DFT results

Cd2Ga5As5I4 [Imm2, #44] | r2SCAN+rVV10 | magnetic moment: 0.0 μB per atom
Ta2NbN5 [Cmcm, #63] | hybrid DFT (HSE06) | calculated band gap: 2.0 eV
TaIrGe [I4mm, #107] | DFT-PBE | volume: 16 Å³ per atom
Na2AgSb [R3m] | r2SCAN with spin-orbit coupling | inversion energy by r2SCAN (negative if inverted): -0.03 eV
(NO)(BrF4) [I4cm, #108] | hybrid DFT (HSE06) | calculated band gap: 3.3 eV
MgAs2O4 [P21/c] | DFT (r2SCAN) | magnetic moment: 0.0 μB per atom
Sc2H3 [P-4m2, #115] | DFT-PBEsol | formation energy: -0.7 eV per atom
CaZrHg6 [Fm-3m, #225] | linear response in PBEsol | electron-phonon coupling λ: 0.67
ThRuC2 [Amm2, #38] | DFT (r2SCAN) | density: 10.25 g/cm³ | energy above competing phases: 59 meV/atom | cohesive energy: 7.16 eV/atom | states at Fermi level: 0.20 per eV per atom
Li2RuO3 [C2/m] | DFT (r2SCAN) (remark: the magnetic order is undecided) | magnetic moment: 0.3 μB per atom
PbSn2GeS4 [R3m, #160] | DFT (r2SCAN) | electron effective mass: 0.28 electron masses
MgI2·2H2O [C2/m, #12] | rev-vdW-DF2 | volume: 18 Å³ per atom
SrCaPb4Sn2 [P4/mmm, #123] | DFT (r2SCAN) | density: 8.38 g/cm³ | energy above competing phases: 35 meV/atom | cohesive energy: 3.11 eV/atom | states at Fermi level: 0.25 per eV per atom
Na2SnSe3 [P21/c] | r2SCAN+rVV10 | volume: 27 Å³ per atom
Hf6Sn2B [P-62m, #189] | DFT (r2SCAN) | magnetic moment: 0.0 μB per atom
NbPO5 [P1] | DFT (r2SCAN) | magnetic moment: 0.0 μB per atom
Ti2Ta2CN3 [R-3m, #166] | DFT (r2SCAN) | density: 10.36 g/cm³ | energy above competing phases: 73 meV/atom | cohesive energy: 7.32 eV/atom | states at Fermi level: 0.35 per eV per atom
GaTeCl [Pnnm], gap: own, wavelength: 589, thickness: 500 | r2SCAN+rVV10 | calculated height of the onset of absorption above the band gap: 0.19 eV | calculated Kane energy of the transition across the least direct gap: 6.39 eV | spread of the onset of absorption between polarisations: 0.21 eV | absorption coefficient at 589 nm: 0.00 per μm | limiting solar efficiency of a film 500 nm thick: 7.8 % | refractive index at 589 nm: 2.76
In6WO12 [R-3, #148], temperature: 300 | Boltzmann equation in PET-MAD, on a structure that the potential relaxed and DFT didn't | share of the lattice thermal conductivity that is tunnelling between modes at 300 K by the Boltzmann equation in a learned potential: 22 % | share of the heat-carrying phonons' scattering that is by four-phonon collisions at 300 K by the Boltzmann equation in a learned potential: 5 % | free path beyond which half of the heat is carried at 300 K by the Boltzmann equation in a learned potential: 17.7 nm
Na4TiO(PO4)2 [Aem2, #39] | hybrid DFT (HSE06) | calculated least direct gap: 4.66 eV
ThRe2B2C [Immm, #71], spin polarization neglected | DFT (r2SCAN) | formation energy: -0.3 eV per atom
scandium carbodiimide (Sc2(CN2)3) [C2/m, #12], gap: HSE06, wavelength: 589, thickness: 500 | r2SCAN with independent particles and HSE06's gap, at long wavelengths | long-wave refractive index by independent particles: 2.05 | long-wave birefringence by independent particles: 0.786
HfO(ClO2)2 [I212121, #24] | DFT (r2SCAN) | density: 4.20 g/cm³ | energy above competing phases: 337 meV/atom | cohesive energy: 4.02 eV/atom
orthorhombic iron disulfide | hybrid DFT (HSE06) | calculated band gap: 2.2 eV